Calculated properties

With r2SCAN, we obtain for Rb₂NbO₃F (100) in I4mm (10.0 Å slab) a specific surface energy of 0.67 J/m^2.